Calculated properties

Calculations on a neutral Ga-on-Sb antisite (site 2 of 6) in In7GaSb8 [Pmm2] (32-atom cell, from the pure elements) with HSE06 (remark: doubtful: it includes the strain energy of another functional's geometry) yield an E_form of 1.8 eV. With r²SCAN+D3(BJ), we obtain for the neutral S self-interstitial in Sb6S2Te7 [P-1] (30-atom cell, from the pure elements) (remark: doubtful: it includes the strain energy of another functional's geometry) an E_form of 0.3 eV. Calculations on a neutral Hf antisite on the Mg site in Hf2MgO5 [Cmc21] (32-atom cell, from the pure elements) with HSE06 yield an E_form of 2.2 eV. Calculations on a neutral Si vacancy in Ag3SiTe4 [Pmn21] (32-atom cell, from the pure elements) with rMS-RPBEl (remark: doubtful: it includes the strain energy of another functional's geometry) yield an E_form of 1.4 eV. With r²SCAN+rVV10, we obtain for a neutral Hf antisite on the Co site in HfCo2CSi [Cmcm] (30-atom cell, from the pure elements) an E_form of 1.9 eV. Calculations on a neutral P antisite on the Ga site (site 1 of 3) in Ga3In4P3As4 [Cm] (42-atom cell, from the pure elements) with PET-OMat-S (machine-learned potential) yield an E_form of 2.0 eV. With PBEsol+D3(BJ), we obtain for a neutral O interstitial in Cd5ZnS2Te4 [P1] (24-atom cell, from the pure elements) (remark: doubtful: it includes the strain energy of another functional's geometry) an E_form of -0.7 eV. Calculations on a neutral Pd antisite on the Pt site in PdPt [P-6m2] (36-atom cell, Pt-rich) with PBEsol yield an E_form of 0.0 eV. Calculations on a neutral Mg antisite on the Cu site in CuMg7O8 [P4/mmm] (64-atom cell, from the pure elements) with MACE-MPA-0 (machine-learned potential) yield an E_form of -4.3 eV. With HSE06, we obtain for a neutral Ta-on-Sn antisite in Ti2TaSn [P42/mmc] (32-atom cell, from the pure elements) (remark: doubtful: it includes the strain energy of another functional's geometry) an E_form of 0.0 eV. With r2SCAN, we obtain for a neutral Ge vacancy (site 2 of 6) in Ge5Si [C2] (48-atom cell, Si-rich) an E_form of 3.1 eV. Calculations on a neutral C monovacancy in CoCaC2O6 [R-3] (40-atom cell, from the pure elements) with r2SCAN yield an E_form of 6.0 eV. With optPBE-vdW, we obtain for a neutral Ge monovacancy (next to 4 Si) in ordered Sn0.375Ge0.25Si0.375 [P3m1] (32-atom cell, from the pure elements) (remark: doubtful: it includes the strain energy of another functional's geometry) an E_form of 1.0 eV. Calculations on neutral interstitial Li in ordered CdS0.5Se0.5 [Cm] (32-atom cell, from the pure elements) with vdW-DF3-opt2 (remark: doubtful: it includes the strain energy of another functional's geometry) yield an E_form of -0.4 eV. Calculations on a neutral S antisite on the N site in Y4CNS2 [P-3m1] (32-atom cell, from the pure elements) with PBEsol (remark: doubtful) yield an E_form of 0.0 eV. Calculations on a neutral Nb monovacancy in WNbTa2S8 [P3m1] (48-atom cell, from the pure elements) with r²SCAN+rVV10 yield an E_form of 6.1 eV. Calculations on a neutral P antisite on the Nb site (site 1 of 4) in ordered NbAs0.5P0.5 [P1] (24-atom cell, from the pure elements) with PBEsol yield an E_form of 3.7 eV. Calculations on a neutral As monovacancy in Sn6As2Se3S [P-1] (36-atom cell, from the pure elements) with HSE06 (remark: doubtful: it includes the strain energy of another functional's geometry) yield an E_form of 0.1 eV. Calculations on a neutral Ga-on-Sn antisite in Ag2GaSnSe4 [I-4] (40-atom cell, from the pure elements) with r²SCAN+D3(BJ) yield an E_form of -1.3 eV. With AM05, we obtain for a neutral O monovacancy (site 2 of 4) in ReW2O9 [Cmmm] (24-atom cell, from the pure elements) (remark: doubtful: it includes the strain energy of another functional's geometry) an E_form of 4.4 eV. Calculations on a neutral Mg monovacancy in Al2HfMg [P4/mmm] (32-atom cell, from the pure elements) with PBEsol (remark: doubtful) yield an E_form of 1.3 eV. Calculations on a neutral Pt monovacancy (site 2 of 3) in Zn2PdPt5 [Pbam] (32-atom cell, from the pure elements) with HSE06 (remark: doubtful: it includes the strain energy of another functional's geometry) yield an E_form of 1.6 eV. Calculations on a neutral Cu monovacancy in Cu2Pt3Ca [P6/mmm] (36-atom cell, from the pure elements) with HSE06 (remark: doubtful: it includes the strain energy of another functional's geometry) yield an E_form of 1.1 eV. Calculations on a neutral Br antisite on the Hg site (site 3 of 3) in Hg5O4Br2 [Ibam] (44-atom cell, from the pure elements) with BLYP+D3(BJ) (remark: doubtful: it includes the strain energy of another functional's geometry) yield an E_form of 1.3 eV. With PBEsol, we obtain for a neutral Ti monovacancy (site 1 of 2) in Ti3C2O [C2/m] (36-atom cell, from the pure elements) an E_form of 5.0 eV. Calculations on a neutral Ag monovacancy in β-CdAg2I4 [I-42m] (35-atom cell, from the pure elements) with r2SCAN yield an E_form of 1.1 eV. With LDA, we obtain for a neutral Ge antisite on the Se site (site 1 of 3) in SnGe6Se3Te4 [Cm] (56-atom cell, from the pure elements) (remark: doubtful: it includes the strain energy of another functional's geometry) an E_form of 1.7 eV. Calculations on a neutral Te vacancy in Hf3S4Te2 [P-3m1] (36-atom cell, from the pure elements) with HSE06+D3(BJ) (remark: doubtful: it includes the strain energy of another functional's geometry) yield an E_form of 3.5 eV. With PBEsol, we obtain for a neutral P monovacancy in AlGa3PSb3 [Pmm2] (32-atom cell, from the pure elements) an E_form of 2.9 eV. With PBEsol, we obtain for a neutral Ni vacancy (site 2 of 4) in Mg3HfNi8 [Cm] (36-atom cell, from the pure elements) an E_form of 1.6 eV. With r2SCAN, we obtain for a neutral S monovacancy (next to 1 Hf and 2 V) in a sheet of VHf2S4Te2 (27-atom cell, from the pure elements) (remark: doubtful) an E_form of 1.6 eV. Calculations on a neutral S monovacancy in IrCsS2 [P63/mmc] (32-atom cell, from the pure elements) with r2SCAN yield an E_form of 3.3 eV.